We ran LAK on r2SCAN geometries on a Ga atom (bonded to 4 O at 1.85 to 1.94 Å) in amorphous In-Ga oxide (In:Ga = 1:5) (defect-free, quenched sample 7) (remark: such values missed their lab check; a learned potential made the glass) and found that its ⁷¹Ga quadrupolar coupling constant C_Q is -16.4 MHz. When a Ga atom (neighbours O at 1.84, 1.87 and 1.92 Å; H at 1.54 Å; nearest metal Ga at 3.06 Å; 1.54 Å from the defect) at an O vacancy holding two H (charge 0; as two H on metals; the missing O was bonded to 1 Ga and 3 Zn; nearest metals Zn at 2.0 Å, Ga at 2.2 Å, Zn at 2.3 Å, Zn at 2.3 Å and Ga at 3.3 Å) in amorphous gallium-zinc oxide (1:2 Ga:Zn) is calculated with r2SCAN (remark: such values missed their lab check; a learned potential made the glass), the ⁷¹Ga quadrupolar coupling constant C_Q is -20.7 MHz and the asymmetry parameter of the nuclear quadrupole interaction is 0.68. When a Ga atom (bonded to 5 O; 3.43 Å from the defect) at an O vacancy (charge 0; the missing O was bonded to 1 In and 3 Ga; nearest metals Ga at 1.5 Å, Ga at 2.0 Å, Ga at 2.4 Å, In at 2.5 Å and Ga at 3.2 Å) in In-Ga-Zn oxide (amorphous, 1:4:1 metal atomic ratio) is calculated with HSE06 on r2SCAN geometries (remark: such values missed their lab check; a learned potential made the glass; the sign means little, as η is near 1), the ⁷¹Ga quadrupolar coupling constant C_Q is -12.3 MHz. We ran r2SCAN on a Ga atom (neighbours O at 1.83, 1.91 and 1.92 Å; H at 1.53 Å; nearest metal Ga at 3.16 Å; 1.53 Å from the defect) at an O vacancy with one H 4.1 Å away (charge -1; as H on metal; the missing O was bonded to 1 In and 2 Ga; the metals nearest to the vacant site are In at 1.6 Å, In at 1.6 Å, In at 2.9 Å, In at 3.2 Å and Ga at 3.5 Å) in amorphous indium-gallium oxide (2:1 In:Ga) (remark: such values missed their lab check; a learned potential made the glass; metals trap two of the electrons, and in HSE06 such forms are almost never as stable as charge +1) and found that its ⁷¹Ga quadrupolar coupling constant C_Q is -34.5 MHz and its asymmetry parameter of the nuclear quadrupole interaction is 0.23.